formula & space group & system & theory & remark & E_vac − E_CBM [eV] \\
\hline
RbCu2I3 & Pnma & (001) surface, 16.6 Å film & DFT-HSE06 & - & 2.50 \\
Pt2HfSe3Te3 & No. 8 & 2D sheet, N = 2 layers & r2SCAN+D3(BJ) & - & 4.59 \\
RuPSe & No. 14 & (010) surface plane, 5.9 Å slab & sX-LDA & - & 4.91 \\
MnSr2O3F & No. 129 & (100) surface plane, 5.7 Å slab & DFT-HSE06 & not the ground state; doubtful & 2.45 \\
scheelite-type CaMoO4 & I41/a & (001) surface, 11.3 Å film & DFT-PBEsol & - & 4.12 \\
In3BAs2Sb2 & Cm & (010) surface, 10.5 Å film & DFT-HSE06 & - & 3.87 \\
Y2SrF8 & No. 5 & (001) surface plane, 15.4 Å slab & DFT-PBEsol & - & 1.48 \\
ordered PtS1.5Se0.5 & - & neutral S_Se defect in a sheet, 36-atom supercell & HSEsol & doubtful & 4.30 \\
Zn3S2Te & No. 186 & (10-10) surface plane, 6.8 Å slab & DFT-HSE06 & - & 3.69 \\
Cd4ZnSe2Te3 & Imm2 & (010) surface, 8.8 Å film & DFT-r2SCAN & - & 3.90 \\
MgTeMoO6 & No. 18 & 2D sheet, 1-layer & r2SCAN+rVV10 & - & 4.75 \\
GaNa4I5 & No. 12 & (010) surface plane, 9.1 Å slab & DFT-HSE06 & - & 1.93 \\
TiHf2S4Se2 & No. 12 & 2D sheet, N = 2 layers & r2SCAN+D3(BJ) & - & 5.50 \\
Ga2TiF8 & No. 12 & (010) surface plane, 3.4 Å slab & HISS+SOC & - & 5.14 \\
Pb3SnSe2Te2 & Cm & (010) surface, 6.6 Å film & DFT-PBEsol & - & 4.07 \\
Al2GaAs3 & No. 31 & (100) surface plane, 10.0 Å slab & DFT-r2SCAN & - & 4.34 \\
Ba2CuGe2O7 & P-421m & (100) surface, 4.2 Å film & DFT-r2SCAN & - & 3.48 \\
ordered InSe0.75S0.25 & - & 2D sheet & DFT (LDA) & doubtful & 4.80 \\
VRb2F2Br4 & No. 139 & (101) surface plane, 11.6 Å slab & LDA+U & - & 4.92 \\
HgSbTeI & No. 8 & (010) surface plane, 4.2 Å slab & TASK & - & 2.87 \\
PdBaS2 & - & (110) thin film, ca. 11 Å thick & WC & - & 2.72 \\
TlPbCsBr6 & No. 149 & (11-20) surface plane, 3.8 Å slab & HSEsol+SOC & - & 4.18 \\
TiCu2Te3 & No. 11 & 2D sheet, N = 2 layers & HSE12s & doubtful & 4.27 \\
LaBS3 & No. 11 & (100) surface plane, 20.1 Å slab & DFT-r2SCAN & - & 3.91 \\